Computed values

Task: estimate the HSE06 result for Sr3LaNb3O12 (R3, No. 146).
Answer: calculated smallest direct gap 4.96 eV, bandgap calculated with spin–orbit coupling (SOC) 4.81 eV, crystallographic density Dx 5.73 g/cm3 and energy relative to competing phases 8 meV per atom

Task: estimate the r²SCAN result for the (1-30) surface of Li3Cu8 (P-1).
Answer: E_vac − EF 3.8 eV

Q: What does r²SCAN give for TlAl7Te16O44 (P1, No. 1)?
A: The formation energy is -1.6 eV per atom.

Q: What does r2SCAN+rVV10 give for pyrite-type MgSe2?
A: The ε(0) is 10.

Task: estimate the r2SCAN+rVV10 result for Th3IrTe2 (C2/m, No. 12).
Answer: G 36 GPa and Young modulus 91 GPa

Task: estimate the r²SCAN result for TlAlSiO4 (P21/c).
Answer: formation energy -2.7 eV per atom

Q: What does r2SCAN+rVV10 give for Ag2CdGeTe3Se (P1)?
A: The surface area fraction of the dominant form on the equilibrium crystal shape is 27 % and the degree of flatness of the equilibrium particle shape is 1.018.

Task: estimate the r2SCAN+rVV10 result for C2Te2F6 (P21/c, No. 14).
Answer: G 5 GPa and Young modulus 12 GPa

Q: What does HSE06 give for LuCrO3 (lutetium chromite) (Pnma, No. 62)?
A: The calculated smallest direct gap is 4.53 eV, the crystallographic density Dx is 8.60 g/cm3 and the energy relative to competing phases is -27 meV per atom.

Q: What does evGW0 give for Sr8Cr7O28(SeO4) (P1, No. 1)?
A: The calculated Eg is 5.9 eV.

Q: What does r²SCAN give for the (011) surface of Ca2NiIrO6 (P21/c)?
A: The surface energy γ is 1.2 J m⁻².

Task: estimate the r²SCAN result for SrNi2Ga2 (Fddd, No. 70).
Answer: crystal elongation from the Wulff construction 1.16, degree of flatness of the equilibrium particle shape 1.331, surface area fraction of the dominant form on the equilibrium crystal shape 44 %, weighted surface energy of the Wulff shape 0.98 J m⁻², formation energy of a 5 nm nanoparticle -0.265 eV per atom and particle sphericity from the Wulff construction 0.93

Task: estimate the r2SCAN+D4 result for Ag4Ta7(PF6)F42 (P1, No. 1).
Answer: crystallographic density Dx 5.14 g/cm3 and energy relative to competing phases 3 meV per atom

Q: What does r2SCAN+U give for SrZnNi(PO4)2 (P-1)?
A: The G is 47 GPa and the Young modulus is 120 GPa.

Q: What does r²SCAN give for K2ZnBr4 (P21/m)?
A: The magnetization M is 0.0 μB per atom.

Task: estimate the HSE06 result for Mg3(PO4)2 (trimagnesium phosphate) (R-3m, No. 166).
Answer: calculated Eg 6.9 eV

Q: What does r²SCAN give for the (015) facet of MoPt2 (Immm, No. 71)?
A: The E_vac − EF is 5.2 eV.

Task: estimate the r²SCAN result for the (001) facet of ErFeIr (Imma, No. 74).
Answer: E_vac − EF 3.5 eV

Q: What does r²SCAN give for Cr4Re (I4/m, No. 87)?
A: The formation energy is 0.1 eV per atom.

Q: What does r2SCAN+rVV10 give for the (110) surface of Sc2OsRh (Fm-3m)?
A: The surface energy γ is 2.4 J m⁻².

Q: What does the study of adsorption in HSE06 (starting from r2SCAN's structures) give for the (0001) facet of α-hafnium?
A: The hybrid-DFT (HSE06) adsorption energy for *O is -3.52 eV, the hybrid-DFT (HSE06) adsorption energy for *S is -3.51 eV and the oxygen adsorption energy minus sulfur adsorption energy with the HSE06 hybrid functional is -0.002 eV.

Q: What does r²SCAN give for TaPt3 (Pmmn, No. 59)?
A: The crystallographic density Dx is 20.40 g/cm3, the energy relative to competing phases is -73 meV per atom, the cohesive energy of the solid is 7.01 eV per atom and the density of states at the Fermi level is 0.50 per eV per atom.

Q: What does HSE06 give for pyroxene-type BiGaO3?
A: The calculated Eg is 3.1 eV.

Q: What does r2SCAN+rVV10 give for Mn3N (P6322, No. 182)?
A: The site magnetic moment (max.) is 3.05 μB, the spontaneous magnetization is 0.00 T, the absolute spin polarisation at the Fermi level is 0.00 % and the energy of the lowest non-ferromagnetic order relative to the ferromagnetic state is -96 meV per magnetic atom.